Computed values

hydroxylated (-111) face of monoclinic-phase HfO2 with singly coordinated OH at 2.3 nm⁻², bridging OH at 2.3 nm⁻² and molecular H2O at 2.3 nm⁻², band of the O-H stretch of hydrogen-bonded OH bonded to two Hf (3 modes per cell), 1.3 nm² surface cell by GGA-PBEsol (remark: such values missed their lab check in r2SCAN+rVV10) => intensity-weighted harmonic frequency ΣI_iω_i/ΣI_i 3353 cm⁻¹
otherwise adsorbate-free Si(001)(2×1), band of the bend of SiH bonded to Ge and two Si (2 modes per cell) at the reacting site before the step H* + H* → H2(g) (at the two atoms of one dimer (Si-H and Ge-H)), 2.4 nm² surface cell by r2SCAN+rVV10 => intensity-weighted harmonic frequency ΣI_iω_i/ΣI_i 623 cm⁻¹, harmonic wavenumber ν̃ of the deuterated analogue (D instead of H) 458 cm⁻¹
(101) surface of α-cristobalite SiO2 with 4.9 Q³ silanols/nm², band of the O-H stretch of hydrogen-bonded OH bonded to Si (the lower in wavenumber of 2 such; one mode per cell) at the reacting site after the step O-H* + SiMe2(NMe2)2 → O-SiMe(NMe2)2* + CH4, 1.6 nm² surface cell by GGA-PBEsol (remark: such values missed their lab check in r2SCAN+rVV10; the product may have lower forms) => harmonic vibrational wavenumber ν̃ 2208 cm⁻¹
β-Si3N4(0001) (NH2: 6.0 nm⁻², NH: 6.0 nm⁻²), band of the Si-N stretch of NH2 bonded to Si (mixed with the motion of the slab's own bonds; 2 modes per cell) at the reacting site after the step N-H* + MoCl5 → N-MoCl4* + HCl, 1.5 nm² surface cell by r2SCAN+rVV10 (remark: such values missed their lab check in r2SCAN+rVV10; the product may have lower forms) => intensity-weighted harmonic frequency ΣI_iω_i/ΣI_i 872 cm⁻¹, harmonic wavenumber ν̃ of the deuterated analogue (D instead of H) 829 cm⁻¹
α-Al2O3 (space group R-3c), hydrogen interstitial, charge +1, C1 symmetry, local vibrational mode: the 3rd highest of 3, a bend or wag of H across its bond to O by RPBE at r2SCAN's lattice => ω_harm 954 cm⁻¹
gaseous AsHCl2, name: dichloroarsine by ωB97X-D3(BJ) => mode 1 harmonic frequency (6 modes sorted low to high) 162 cm⁻¹, mode 2 harmonic frequency (6 modes sorted low to high) 418 cm⁻¹, mode 3 harmonic frequency (6 modes sorted low to high) 433 cm⁻¹, mode 4 harmonic frequency (6 modes sorted low to high) 776 cm⁻¹, mode 5 harmonic frequency (6 modes sorted low to high) 806 cm⁻¹, mode 6 harmonic frequency (6 modes sorted low to high) 2240 cm⁻¹
hydroxylated monoclinic ZrO2(-111), with 4.5 bridging OH per nm², gain peak (mostly the antisymmetric C-H stretch of CH3 bonded to Si) in the infrared difference spectrum (after less before, reacting groups only, field normal to the surface, 20 cm-1 line width) of the step O-H* + SiMe3(NMe2) → O-SiMe3* + HNMe2, 1.3 nm² cell by r2SCAN+rVV10 (remark: such values missed their lab check in r2SCAN+rVV10; the product may have lower forms) => harmonic vibrational wavenumber ν̃ 3090 cm⁻¹